First-principles data

| Formula | Symmetry | Case | Method | Remark | Result |
|---|---|---|---|---|---|
| SiHOH adsorbed on the Mo(321) surface | - | - | rev-vdW-DF2 | this method missed its lab check; some starts fell apart, so it may be short-lived | formation energy (against H2O(g), SiH4(g) and H2(g)) -2.92 eV |
| a free-standing (011) film of 7 cation layers cut from non-polar orthorhombic (Pbcn) HfO2 | - | indexed on a 4.9 × 5.7 × 5.2 Å cell, bare | HSE06 on r2SCAN+rVV10 geometries | not checked against measurements; the k-mesh can miss a band edge | electron affinity (from the bulk band edge, mean of both faces) 2.24 eV |
| oxidative attack of aqueous H2O2, accompanied by the H3O⁺ ion, on the Si–Ge bond of the SiH2(GeH3)-GeH3 cluster representing SiGe | - | 3 further explicit waters, etchant at 1 mol/L, its parts already together, one-step oxidation | ωB97M-V/SMD//B3LYP-D4 | this method missed its lab check; ωB97M-V's barriers for Ge and SiGe are far above those from measured etch rates | gas-phase electronic part of the Gibbs energy barrier at 25 °C 141.3 kJ/mol; continuum solvation part of the Gibbs energy barrier at 25 °C -57.1 kJ/mol; zero-point part of the Gibbs energy barrier at 25 °C -2.9 kJ/mol; thermal enthalpy part of the Gibbs energy barrier at 25 °C 1.1 kJ/mol; entropic (-TΔS) part of the Gibbs energy barrier at 25 °C 49.0 kJ/mol |
| gas-phase ion-pair formation e⁻ + TeH(SiMe3) → TeH⁻ + SiMe3⁺ + e⁻ | - | - | r2SCAN-D4//ωB97X-D3(BJ) | not checked against measurements | thermochemical threshold energy at 0 K 7.09 eV |
| an adatom of Sn on free-standing monolayer h-BN | - | - | r2SCAN+rVV10 + spin-orbit coupling | such values missed their lab check | transition level above valence band (+2/+1) -1.78 eV; transition level relative to the vacuum level (+2/+1) -7.82 eV; transition level above valence band (+1/0) 0.78 eV; transition level relative to the vacuum level (+1/0) -5.27 eV; transition level above valence band (0/-1) 4.30 eV; transition level relative to the vacuum level (0/-1) -1.74 eV |
| gadolinium-doped Hf0.5Zr0.5O2 in the polar Pca2_1 phase, Gd on 6.25% of cation sites with compensating V_O on 1.56% of O sites | - | stress-free, one quasi-random Hf15Zr15Gd2O63 cell | hybrid DFT (HSE06) | not checked against measurements; 4f levels left out | calculated band gap (counting any defect levels) 4.94 eV |
| CHC* + O* -> C2* + OH* on Ru (0001) | - | - | harmonic transition-state theory on rev-vdW-DF2 | this method missed its lab check on barriers | log10 of the forward rate constant in s⁻¹ (200 °C, per site at unit coverages) -8.1; log10 of the forward rate constant in s⁻¹ (300 °C, per site at unit coverages) -4.3; log10 of the forward rate constant in s⁻¹ (400 °C, per site at unit coverages) -1.6; log10 of the backward rate constant in s⁻¹ (300 °C, per site at unit coverages) 5.8 |
| amorphous InGaZnO4 cooled from the melt at 270 K/ps | - | O atom (bonded to 1 In and 2 Ga; 2.20 Å from the defect) at an O vacancy (charge 0; the missing O was bonded to 2 In and 1 Ga; nearest metals In at 1.7 Å, In at 1.8 Å, Ga at 2.4 Å, Ga at 3.5 Å and In at 3.7 Å) | DFT (r2SCAN) | such values missed their lab check; a learned potential made the glass; includes a lasting rearrangement of the glass | quadrupole coupling C_Q of ¹⁷O 5.41 MHz; field-gradient asymmetry η 0.46 |
| polar orthorhombic HfO2 whose cation sites are 12.5% Y and 6.25% Ce, with 3.12% of the O sites vacant to compensate | - | stress-free, one quasi-random Hf26Y4Ce2O62 cell | r2SCAN+rVV10 | the polar phase is strongly distorted | lattice constant a 5.226 Å; lattice constant b 5.109 Å; lattice constant c 5.120 Å |
| gaseous AsH(vinyl) | - | name: hydrido(vinyl)arsenic | binary-encounter-Bethe (BEB) theory on Hartree-Fock orbitals with an ωB97M-V threshold | not checked against measurements | total electron-impact ionization cross section at 10 eV 0.290 Å²; total electron-impact ionization cross section at 12 eV 0.883 Å²; total electron-impact ionization cross section at 15 eV 2.20 Å²; total electron-impact ionization cross section at 20 eV 4.25 Å²; total electron-impact ionization cross section at 30 eV 7.04 Å²; total electron-impact ionization cross section at 50 eV 9.00 Å² |
| amorphous In-Ga-Zn-O (In:Ga:Zn = 4:2:3) | - | O atom (bonded to 1 In and 2 Ga; 2.84 Å from the defect) at interstitial H (charge -1; as H on metal; nearest metals Zn at 1.7 Å, In at 2.0 Å, Ga at 2.5 Å, Zn at 3.0 Å and In at 3.1 Å) | LAK on r2SCAN geometries | such values missed their lab check; a learned potential made the glass; usually not the lowest form at this charge; includes a lasting rearrangement of the glass | quadrupole coupling C_Q of ¹⁷O 4.78 MHz |
| vacant O site in amorphous In–Ga oxide (In:Ga = 2:1) | - | 180-atom sample no. 5, Fermi level at the conduction band minimum, against ½O2 | DFT (r2SCAN) | a learned potential made the glass; not checked against measurements | formation energy at the most stable site (charge 0) 2.43 eV |
| gas-phase reaction Cu(nacnac)(C2Me2) → Cu(nacnac) + butyne | - | C2Me2: 2-butyne, butyne: 2-butyne, nacnac: N,N'-dimethyl-2,4-pentanediiminato | a collision-limit estimate on ωB97M(2)//PBE0-D3(BJ) | not checked against measurements | log10 of an upper bound on the high-pressure rate constant in s⁻¹ (200 °C) 4.5; log10 of an upper bound on the high-pressure rate constant in s⁻¹ (300 °C) 6.9; log10 of an upper bound on the high-pressure rate constant in s⁻¹ (400 °C) 8.7 |
| a shorted capacitor of tetragonal (P4mm) PbTiO3 (001) between Cr(001) electrodes | - | 17 cation planes thick, ending in TiO2, bcc Cr strained to fit the film, abrupt single-domain model, planes counted from the interface that the polarization points away from | r2SCAN+rVV10 | not checked against measurements | mean cation Bader charge in cation plane 1 2.16 e; mean cation Bader charge in cation plane 2 1.43 e; mean cation Bader charge in cation plane 3 2.30 e; mean cation Bader charge in cation plane 4 1.43 e; mean cation Bader charge in cation plane 5 2.30 e; mean cation Bader charge in cation plane 6 1.43 e |
| [-111] symmetric tilt grain boundary Σ19(532) in bcc tungsten | - | - | DFT (r2SCAN) | - | radius of the largest interstitial hole, to the nearest nucleus 2.08 Å |
| Cu2O(100) with 5.6 bridging OH per nm² (a model of copper's native oxide) | - | tetrakis(dimethylamido)hafnium adsorbed on a full inhibitor layer of bis(dimethylamino)dimethylsilane (bound by SiMe2(NMe2)2 + H* → SiC4H12N* + C2H7N; 1.4 per nm²), 1.43 nm² cell | transition-state theory on HSE06-D3(BJ)//r2SCAN+rVV10 | not checked against measurements; with estimated vibrations | Arrhenius activation energy of molecular desorption (250 °C) 0.89 eV; log10 of the rate constant of molecular desorption in s⁻¹ (150 °C) 8.4; log10 of the rate constant of molecular desorption in s⁻¹ (250 °C) 10.5; log10 of the rate constant of molecular desorption in s⁻¹ (350 °C) 11.9 |
| OH-terminated amorphous SiO2 (4.1 OH nm⁻²) | - | HfI4 adsorbed on a full inhibitor layer of (dimethylamino)trimethylsilane (bound by SiMe3(NMe2) + H* → SiC3H9* + C2H7N; 2.8 per nm²), less one molecule per cell,, 1.45 nm² cell | transition-state theory on HSE06-D3(BJ)//r2SCAN+rVV10 | not checked against measurements; one patch of a glass that a learned potential made; the slab has a lower form; with estimated vibrations | Arrhenius activation energy of molecular desorption (250 °C) 1.06 eV; log10 of the rate constant of molecular desorption in s⁻¹ (150 °C) 5.5; log10 of the rate constant of molecular desorption in s⁻¹ (250 °C) 7.9; log10 of the rate constant of molecular desorption in s⁻¹ (350 °C) 9.5 |
| rhombohedral Sb2Te3 | R-3m | interstitial Mo, with the pure elements as reservoirs | r2SCAN+rVV10 with HSE06 band edges | an unsure finite-size correction; a lower state may be missing; not checked against measurements | formation energy with Fermi level in mid gap 1.98 eV; most stable charge with Fermi level in mid gap 2 e |
| the reaction SiH2I2* → SiHI2* + H* on Si-terminated HfSi(210) (axes b < c < a) | - | - | RPBE//rev-vdW-DF2 | it probably has a faster way to split | activation barrier from the adsorbed reactant 0.18 eV; energy of the transition state relative to the gas-phase reactant -0.75 eV |
| CH3CH2CH3(ads) → CH3CH2CH2(ads) + H(ads) on Si-terminated PtSi(011) (axes b < a < c) | - | - | RPBE//rev-vdW-DF2 | the reactant is unbound in this method, so this means little | activation barrier from the adsorbed reactant 1.45 eV |
| Ru(0001) surface covered by disordered RuO2 with 3.8 OH/nm² (Ru native-oxide model) | - | reaction O-H* + SiMe3(NMe2) → O-SiMe3* + HNMe2 (SiMe3(NMe2) = (dimethylamino)trimethylsilane), 1.57 nm² cell, gas at 10 Pa | transition-state theory on rev-vdW-DF2//r2SCAN+rVV10 | this method missed its lab check on sticking probabilities; a structure isn't fully relaxed; includes a change of the surface's moments; includes a rearrangement of the surface; its electronic state is in doubt; one patch of a glass that a learned potential made; other bonds change too; with estimated vibrations | log10 of the net rate per site in s⁻¹, ignoring competing reactions (150 °C) 2.5; log10 of the net rate per site in s⁻¹, ignoring competing reactions (250 °C) 1.9; log10 of the net rate per site in s⁻¹, ignoring competing reactions (350 °C) 1.5; log10 of the net rate per site in s⁻¹, ignoring competing reactions (450 °C) 1.2 |
| pair of neutral Ge and Sr atoms in vacuum | - | lowest electronic state found | scalar-relativistic r2SCAN | - | highest occupied orbital energy (1.3 Å apart) -3.69 eV; highest occupied orbital energy (1.4 Å apart) -3.62 eV; highest occupied orbital energy (1.5 Å apart) -3.53 eV; highest occupied orbital energy (1.6 Å apart) -3.42 eV; highest occupied orbital energy (1.8 Å apart) -3.19 eV; highest occupied orbital energy (2 Å apart) -2.98 eV |
| the gas-phase silylation NbF5 + SiH2Cl2 → Nb(SiHCl2)F4 + HF | - | - | ωB97X-D3(BJ) | - | Nb-F distance (reacting bond in the first reactant) 1.87 Å; Nb-F Mayer bond order (reacting bond in the first reactant) 0.93; Hirshfeld charge on the Nb in the first reactant 1.16 e; H-Si distance (reacting bond in the second reactant) 1.47 Å; H-Si Mayer bond order (reacting bond in the second reactant) 0.94 |
| splitting of chemisorbed CHCHCHCHC into adsorbed CCHCHCHC and a hydrogen adatom on Al-terminated θ-CuAl2(001) | - | - | RPBE//rev-vdW-DF2 | not checked against measurements | reaction energy (each species adsorbed separately) 0.03 eV |
| CH3CO* → CH2CO* + H* on Ir(111) precovered with 15.5 Zn/nm² | - | 1.03 nm² cell | harmonic transition-state theory on r2SCAN+rVV10//rev-vdW-DF2 | the same calculation in rev-vdW-DF2 missed its lab check on clean surfaces' barriers | log10 of the forward rate constant in s⁻¹ (200 °C) -3.6; log10 of the forward rate constant in s⁻¹ (300 °C) -0.8; log10 of the forward rate constant in s⁻¹ (400 °C) 1.1; log10 of the backward rate constant in s⁻¹ (300 °C, per site at unit coverages) 7.0 |
| diamond cubic Si | Fd-3m | Au on Si's site next to C on Si's site, charge 0, spin 1/2, about Cs symmetry, nucleus: Si with 4 Si at 2.35 to 2.38 Å, 5.86 Å from the atom with the most spin, mean of 2 alike | PBEsol on HSE06 geometries | - | net spin on the atom (in its Voronoi cell) 0.033 electrons |
| the aqueous oxidation of the Si-Si bond of Si(OSiH3)(SiH3)2-SiH3 (a cluster model of silicon under its native oxide) by H2O2 | - | 3 further explicit waters, etchant at 1 mol/L, multistep oxidation | PBE0-D3(BJ)/SMD//B3LYP-D4 | this method missed its lab check; the change with temperature is unreliable | log10 of the Eyring rate per bond in s⁻¹ (80 °C, 1 mol/L of etchant) -2.7 |
| Si0.5Ge0.5(100)(2×1) surface with one hydrogen atom bonded to each end of every dimer | - | surface Si atom (bonded to Si and Ge, and to 2 F of the adsorbate; level with the adsorbate-free surface's top heavy atom) beside reacted SF6 (split into F4S (with no bond to the surface) and 2 × F (on Si)), coverage 0.82 per nm² | r2SCAN on r2SCAN+rVV10 geometries | one random arrangement of the alloy; other products may be lower | Bader charge of Si (ground state) 1.58 e; Bader charge of Si (with the core hole, counting its charge) 1.12 e |
| Si-doped t-ZrO2 (P42/nmc) at 12.5% of cation sites, with dopants filling successive neighbouring cation planes perpendicular to the polar-phase b axis | - | stress-free, Zr28Si4O64 cell | DFT (PBEsol) | not checked against measurements | shortest edge of the pseudocubic cell 4.985 Å; middle edge of the pseudocubic cell 5.086 Å; longest edge of the pseudocubic cell 5.098 Å |
| reaction SiCH3* + H* → CH4* + Si* on Co/Si-terminated CoSi(100) | - | - | rev-vdW-DF2 | - | C-Si distance in the transition state (breaking bond) 2.23 Å; C-H distance in the transition state (forming bond) 1.47 Å; magnitude of the transition state's imaginary frequency (rigid slab) 1237 cm-1; net Bader charge on the adsorbate in the transition state 0.24 e; zero-point correction to the forward barrier -0.09 eV |
| loss of H⁻ from SiH(SH) on gas-phase electron attachment to leave neutral Si(SH) | - | - | B2GP-PLYP-D3(BJ)//ωB97X-D3(BJ) | not checked against measurements | thermochemical threshold energy at 0 K 2.59 eV |
| Si–Si bond cleavage in the SiGe cluster model SiH2(OH)-Si(SiH3)(GeH3)2 by HF2⁻ in aqueous solution | - | 3 further explicit waters, etchant at 1 mol/L, associative path | r2SCAN-D4/SMD//B3LYP-D4 | this method missed its lab check | Gibbs energy of the product complex relative to the separated reactants (25 °C) -82.1 kJ/mol |